Computed values

Calculations on amorphous indium tungsten hafnium oxide (In<sub>0.85</sub>W<sub>0.08</sub>Hf<sub>0.07</sub>O<sub>1.655</sub>) with r²SCAN (remark: a learned potential made the glass) yield an ε(0) of 17.9. Calculations on a-IZO (In:Zn = 61:39) with r²SCAN+rVV10 (remark: a learned potential made the glass) yield a dens. of 6.486 g cm⁻³, a modulus of elasticity of 103 GPa, a ⟨CN_cation⟩ of 5.00, an avg. bond length of 2.104 Å and a formation energy per atom of -1.69 eV atom⁻¹. Calculations on amorphous Sb23Ge15Se40Te22 with r²SCAN with HSE06's shift (remark: a learned potential made the glass; this method failed a lab check: Tauc gap, between like materials) yield a calculated Tauc band gap of 1.09 eV. With r²SCAN with HSE06's shift, we obtain for a-Ge-Sb-Se-Te (28 at.% Sb, 16 at.% Se and 15 at.% Te, balance Ge) (remark: a learned potential made the glass; this method failed a lab check: Tauc gap, between like materials) a calculated Tauc band gap of 0.433 eV.